First-principles data

At the LAK ΔSCF on r2SCAN geometries level, an O atom (of a hydroxyl; neighbours Ga at 1.96 Å (which has 5 O), Ga at 1.97 Å (5 O); H at 0.974 Å; 0.97 Å from the defect) at interstitial H (charge -1; as a hydroxyl; nearest metals Ga at 2.4 Å, Ga at 2.5 Å, Ga at 2.5 Å, Ga at 2.7 Å and Ga at 2.9 Å) in amorphous Ga-Zn-O with Ga:Zn = 5:1 (remark: a learned potential made the glass; metals trap two of the electrons; includes a lasting rearrangement of the glass; without the cell's charged background, about 0.2 eV higher per unit of positive charge) shows a core-electron binding energy shift ΔCEBE of O 1s from the O mean in the defect-free film of 1.07 eV.
According to HSE06 ΔSCF on r2SCAN+rVV10 geometries, an O atom (in H5O3Si2; bonded to O and Si; accepting an H bond from O) of the adsorbed product of the step O-SiH2(SiH3)* + O3 → O-SiH(SiH3)(OOOH)* (earlier: Si3H8 binds at O-H and loses SiH3 as SiH4) on α-cristobalite SiO2 (101) with silanol number αOH = 4.9 nm⁻² (single silanols) (coverage 0.61 per nm²) (remark: not checked against measurements; the product may have lower forms; less sure, as electrons probably drifted into a level that the hole pulls down) has a BE(O 1s) − BE(O 1s, O bonded to O in O3 gas) of -3.12 eV.
At the PBEsol ΔSCF on r2SCAN geometries level, Sc on Zr's site next to interstitial H in monoclinic ZrO2 in P21/c (charge 0, atom: O with 1 H at 0.99 Å, 1 Sc at 2.19 Å, 2 Zr at 2.19 to 2.27 Å and 1 O at 2.60 Å, 1.0 Å from the defect) (remark: such values missed their lab check) shows an O 1s binding energy shift with respect to the corresponding site in the pristine bulk of 1.70 eV and a ΔEB(O 1s) relative to the perfect-crystal O site average of 1.48 eV.
According to LAK ΔSCF on r2SCAN geometries, an O atom (bonded to 1 H at 0.99 Å, 1 Ti at 2.04 Å and 2 Hf at 2.25 to 2.51 Å; bonded to the added H; 2.2 Å into the monoclinic HfO2(010) from the electrode's outer plane) at interstitial H (2.1 Å into the monoclinic HfO2(010) from the electrode's outer plane) in a stack of m-HfO2(010) with TiN(001) top and bottom electrodes and 7.5 additional O atoms per nm² (remark: atoms' shifts narrowly missed their lab check; one small model of the interface; the shift's zero is unsure by a few tenths of an eV) has an O 1s core-level binding-energy shift ΔEB from the mean peak position 3 to 5.5 Å from the metal in monoclinic HfO2(010) with the defect absent of 0.62 eV.